{"formula": "O-covered InP(110) at a coverage of 24.5 O atoms/nm², starting from the clean surface", "case": "removal of one surface atom as InO(g), 1.47 nm² surface cell", "xc": "HSE06//r2SCAN+rVV10", "remark": "not checked against measurements; a rebuilt layer, which a real surface needn't reach; an upper bound", "ΔE_removal at the most favorable site found, with any ligands drawn from the surface [eV]": 4.99}
{"formula": "anatase TiO2(001) fluorinated to 4.7 terminal F per nm², following replacement of 0.8 O per nm² with 2 F apiece", "case": "removal of one surface atom as TiF4(g), 1.28 nm² surface cell", "xc": "r2SCAN+rVV10", "remark": "not checked against measurements; a rebuilt layer, which a real surface needn't reach; an upper bound", "ΔE_removal at the most favorable site found, with any ligands drawn from the surface [eV]": 5.20}